formula & space group & system & method & remark & result \\
\hline
Si(111), with one H on each top Si atom & - & etch step (*Si)3SiH + H2O(g) + H2O(g) → (*Si)2SiH(OH) + *SiH + H2O(g) (H2O breaking the Si-Si back bond, with a second H2O as the proton's relay), 1.15 nm² cell & ωB97M-V//r2SCAN+rVV10 with a CCSD(T) cluster correction & r2SCAN+rVV10 missed its lab check on barriers & activation barrier (from the adsorbed state) 2.67 eV; transition-state energy (relative to the separated reactants) 2.22 eV; reverse barrier (from the adsorbed products) 2.39 eV \\
Ta2N & P-31m, no. 162 & one F atom captured by the Ta monovacancy, F coordinated by 3 Ta and 3 N & RPBE on rescaled r2SCAN geometries & not checked against measurements & binding energy of interstitial F to the vacancy (positive if they attract, without zero-point energy) 2.56 eV; binding energy of interstitial F to the vacancy (positive if they attract, with zero-point energy from r2SCAN) 2.59 eV \\
Rh & Fm-3m, no. 225 & H atoms randomly occupying interstitial sites, defect-to-lattice-site ratio 5.8:100 & DFT-PBEsol & - & typical distance from H to the nearest H 3.40 Å; typical distance from H to the nearest Rh 1.92 Å; typical distance from Rh to the nearest Rh 2.65 Å \\
neutral Ru atom interacting with a neutral Hg atom in vacuum & - & lowest state identified, spin-unrestricted SCF & scalar-relativistic CCSD(T) & unlike r2SCAN's & net number of unpaired spins (1.4 Å apart) 0.00; net number of unpaired spins (1.5 Å apart) 0.00; net number of unpaired spins (1.6 Å apart) 0.00; net number of unpaired spins (2.2 Å apart) 2 \\
sapphire (Al2O3) & - & Fe_Al center, charge +1, spin 1, about C1 symmetry, nucleus: O with 3 Al at 1.89 to 2.01 Å and 1 Fe at 1.91 Å, 1.91 Å from the atom with the most spin & PBEsol on HSE06 geometries & - & isotropic ¹⁷O hyperfine coupling a -0.56 MHz; axial ¹⁷O hyperfine coupling b (A∥ = a + 2b) 2.47 MHz; quadrupole coupling eQVzz/h of ¹⁷O -3.87 MHz; net spin on the atom (in its Voronoi cell) 0.008 electrons \\
the gas-phase dissociative ionization e⁻ + AlCl(OH2) → Al(OH2) + Cl⁺ + 2 e⁻ & - & - & PBE0-D3(BJ)//ωB97X-D3(BJ) & not checked against measurements; a structure keeps a stray imaginary mode & thermochemical threshold energy at 0 K 18.04 eV \\
hydroxylated monoclinic HfO2(-111), with 2.3 terminal OH and 2.3 bridging OH per nm² & - & O atom (bonded to Mo, and to Hf of the surface) of intact adsorbed MoO2Cl2, coverage 0.76 per nm² & r2SCAN ΔSCF on r2SCAN+rVV10 geometries & not checked against measurements & core-level O 1s binding-energy shift (relative to O bonded to Mo in gaseous MoO2Cl2) -2.47 eV; initial-state part of the O 1s shift (relative to O bonded to Mo in gaseous MoO2Cl2) -1.02 eV; final-state (screening) part of the O 1s shift (relative to O bonded to Mo in gaseous MoO2Cl2) -1.45 eV \\
zincblende Si0.5Ge0.5 & - & Si_i center, chemically ordered alloy, total spin moment of 1 μ_B in the +1 charge state and 0 μ_B in the 0 charge state & DFT-r2SCAN & one charge is never the lowest (negative U); one charge would lose its carrier to a band & mass-weighted displacement ΔQ between the charge states (+1/0) 5.48 amu^½ Å; largest displacement of an atom between the charge states (+1/0) 0.71 Å \\
gaseous ZrH & - & name: zirconium monohydride & binary-encounter-Bethe (BEB) theory on Hartree-Fock orbitals with an ωB97M-V threshold & not checked against measurements; Hartree-Fock's electronic state may differ from DFT's; a ground state's spin is unsure & electron-impact ionization rate coefficient (Maxwellian electrons, kT = 2 eV) 1.8e-15 m³/s; electron-impact ionization rate coefficient (Maxwellian electrons, kT = 3 eV) 7.6e-15 m³/s; electron-impact ionization rate coefficient (Maxwellian electrons, kT = 5 eV) 2.8e-14 m³/s; electron-impact ionization rate coefficient (Maxwellian electrons, kT = 10 eV) 8.8e-14 m³/s \\
adsorbate-free MgO(100) & - & reaction Mg* + NbF5(g) → [1 Nb in Mg's place, with 3 F adsorbed]* + MgF2(g) at a top Mg atom (originally bonded to 5 O), 1.41 nm^2 surface supercell & rev-vdW-DF2//r2SCAN+rVV10 & not checked against measurements & reaction energy of the conversion 0.20 eV \\
amorphous In-Ga-Zn-O (In:Ga:Zn = 1:1:2) & - & O atom (neighbours Zn at 1.94 Å (which has 4 O), Zn at 1.97 Å (4 O), Zn at 1.99 Å (4 O), In at 2.25 Å (6 O)), undefected host, quenched structure no. 3, broadening width 1 eV, energies corrected to reproduce the experimental peak in ZnO & LAK with a full core hole on r2SCAN geometries & not checked against measurements; a learned potential made the glass & peak cross-section of the O K-edge absorption (1st of 3 peaks) 0.92 Mb; peak cross-section of the O K-edge absorption (2nd of 3 peaks) 1.05 Mb; peak cross-section of the O K-edge absorption (3rd of 3 peaks) 0.46 Mb \\
amorphous In-Ga-Zn-O (In:Ga:Zn = 3:1:2) & - & In atom (bonded to 6 O at 2.10 to 2.37 Å), quenched sample no. 2, free of defects & DFT-r2SCAN & such values missed their lab check, which had only other elements; a learned potential made the glass & quadrupole coupling C_Q of ¹¹⁵In -251 MHz; field-gradient asymmetry η 0.63 \\
ZnEt2 adsorbed on bare wurtzite ZnO(10-10) & - & coverage 0.54 per nm², reacted: split into ZnC2H5 (on O) and C2H5 (on Zn), 1 Zn-C bond opened & rev-vdW-DF2//r2SCAN+rVV10 & not checked against measurements; other products may be lower & reactive adsorption energy from the gas (negative if exothermic) -1.47 eV \\
substitutional Pt at a site 3.0 Å below the Mo(100) surface & - & - & BEEF-vdW on rescaled rev-vdW-DF2 geometries & the same calculation in rev-vdW-DF2 missed its lab check on pure metals & substitution energy (Pt taken from solid Pt, Mo returned to solid Mo) 0.45 eV; segregation energy (from the like site 4.6 Å deep, negative if this site is favored) 0.22 eV \\
Re on Mo's site beside O on S's site in free-standing monolayer 2H-MoS2 & - & - & DFT-HSE06 & such sites, shapes and spins missed their lab check & net spin moment (charge +1) 0.0 μB; distance from the Re atom to its nearest neighbour, O (charge +1) 2.03 Å; Bader charge of the Re atom (charge +1) 1.21 e; distance from the O atom to its nearest neighbour, Re (charge +1) 2.03 Å; Bader charge of the O atom (charge +1) -1.06 e; net spin moment (charge 0) 1 μB \\
amorphous In-Ga-Zn-O (In:Ga:Zn = 1:1:4) & - & Ga atom (with a share of the trapped electrons; neighbours O at 1.81, 1.87 and 1.88 Å; nearest metal Ga at 2.71 Å; 1.64 Å from the defect) at an O vacancy (charge 0; the missing O was bonded to 2 Ga and 1 Zn; nearest metals Ga at 1.4 Å, Ga at 1.6 Å, Zn at 1.7 Å, Ga at 3.1 Å and Ga at 3.5 Å) & DFT-r2SCAN & such values missed their lab check; a learned potential made the glass; the sign means little, as η is near 1 & quadrupole coupling C_Q of ⁷¹Ga -9.5 MHz; field-gradient asymmetry η 0.97 \\